compound & case & theory & remark & oxygen-17 quadrupolar coupling C_Q [MHz] \\
\hline
amorphous 1:3:2 indium-gallium-zinc oxide & O atom (bonded to 1 In, 1 Ga and 2 Zn at 1.88 to 2.18 Å), pristine, quenched model 5 & r2SCAN with semicore states & such values missed their lab check; a learned potential made the glass & 2.44 \\